| formula | case | theory | remark | result |
|---|---|---|---|---|
| free-standing TiO2 in the rutile structure (P42/mnm, (101) slab, thickness = 6 cation layers) | uncapped, biaxial strain: +2% | HSE06 on r²SCAN+rVV10 geometries | not checked against measurements | surface energy (mean of both faces, relative to the equally strained crystal) 1.0 J/m2; magnitude of the difference between its faces' vacuum levels 0.01 eV |
| cyclo[CCCH2CHCHCCHCH]_ads → cyclo[CCCHCHCCHCHCH]_ads + H_ads at the rhodium (111) surface | - | optB88-vdW//rev-vdW-DF2 | not checked against measurements | reaction energy (each species adsorbed separately) -0.28 eV |
| ZnSe | substitutional As on the Se site (As(Se)) | r²SCAN | - | distance from the As atom to its nearest neighbour, Zn (charge 0) 2.38 Å; displacement of the As atom from the lattice site (charge 0) 0.05 Å |
| gas-phase reaction Ti(vinyl)Cl3 → TiHCl3 + C2H2 | - | transition-state theory on CCSD(T)//ωB97M-V | not checked against measurements; the saddle lies below the separated products | log10 of the high-pressure rate constant in s⁻¹ (200 °C) -6.9; log10 of the high-pressure rate constant in s⁻¹ (300 °C) -3.4; log10 of the high-pressure rate constant in s⁻¹ (400 °C) -0.9 |